Within DFT-r2SCAN, a neutral sulfur vacancy (V(S)) in nickel aluminum sulfide NiAlS2 in No. 122 (32-atom host supercell) (remark: doubtful: the cells may differ in a second way, such as a distortion that only some of them made, so their differences needn't come from the stated change) is found to have a DOS near E_F (about ±0.4 eV) of 0.292 states/eV per atom.
Within DFT-r2SCAN, silver on the iridium site (Ag(Ir)) (next to 8 Cu, 2 Ir and 2 Pt) in Ir-Pt-Cu compound Ir3PtCu4 in No. 12 (doped with 16.7% silver) is found to have a DOS near E_F (about ±0.4 eV) of 0.849 states/eV per atom.
Magnesium on the silver site (Mg(Ag)) (site 3 of 3) in Ag-Cu compound Ag5Cu2 in No. 139 (1 of 25 replaced) was studied in DFT-PBEsol, where its DOS near E_F (about ±0.4 eV) equals 0.281 states/eV per atom.
Within DFT (LDA), the Rh-Pt compound Rh7Pt5 in No. 12 is found to have a DOS near E_F (about ±0.4 eV) of 1.538 states/eV per atom.
Lutetium on the lanthanum site (Lu(La)) in La-Zn-Al compound La2Zn3Al6 in No. 157 (1 of 6 replaced) was studied in rev-vdW-DF2, where its DOS near E_F (about ±0.4 eV) equals 0.284 states/eV per atom.
Within OFR2, a neutral titanium vacancy (Vac(Ti)) in Ti-V-Sn compound TiV2Sn in No. 131 (32-atom host supercell) is found to have a DOS near E_F (about ±0.4 eV) of 1.288 states/eV per atom.
Within DFT-HSE06, the yttrium iron palladium silicide YFePdSi2 in No. 119 is found to have a DOS near E_F (about ±0.4 eV) of 0.267 states/eV per atom.
the Y-Sc-Pt compound YScPt2 in No. 123 was studied in DFT-r2SCAN, where its DOS near E_F (about ±0.4 eV) equals 0.534 states/eV per atom.